Calculated properties

Formula, Space group, Case, measured, Functional, Remark, Result
AuCo2NiSn4, P2/m, -, -, PET-OMat-S (machine-learned potential), -, polycrystalline transverse sound velocity 2.007 km/s; Debye temperature from elastic constants 252.8 K
orthorhombic tridymite (SiO2), C2221, "(110) surface, 4.4 Å film", SiO2 (phase not stated): mean surface energy = 0.287 J/m², PBEsol+D3(BJ), doubtful: it includes the strain energy of another functional's geometry, surface energy σ 0.6 J/m2